Computed values

the reaction Ru(C2H5)Cp(CO)2* → Ru(C2H5)(CO)2* + (Cp)* on Ru(10-15) precovered with 4.1 C2H5 per nm² (1.69 nm² cell) was studied in harmonic transition-state theory on rev-vdW-DF2 (remark: this method missed its lab check on clean surfaces' barriers; the barrier may be far too high, as the path may not begin at the reactant's lowest pose; the saddle has no imaginary mode on a rigid slab; DFT didn't follow the whole path; may be too fast, as any rise to the separated fragments isn't counted), where its log10 of the forward rate constant in s⁻¹ (200 °C) equals 2.2, its log10 of the forward rate constant in s⁻¹ (300 °C) equals 4.2 and its log10 of the forward rate constant in s⁻¹ (400 °C) equals 5.6.
Within harmonic transition-state theory on rev-vdW-DF2, the reaction Ti(N(CH3)2)4* → Ti(N(CH3)2)3* + N(CH3)2* on Si-terminated C54-TiSi2(111) precovered with 5.5 I per nm² (1.82 nm² cell) (remark: this method missed its lab check on clean surfaces' barriers; the barrier may be too high, as the path starts above the reactants' lowest state; the layer rearranges into a higher form than its reference, and a lower one may exist; may be too fast, as any rise to the separated fragments isn't counted) is found to have a log10 of the forward rate constant in s⁻¹ (200 °C) of 4.9, a log10 of the forward rate constant in s⁻¹ (300 °C) of 5.8 and a log10 of the forward rate constant in s⁻¹ (400 °C) of 6.4.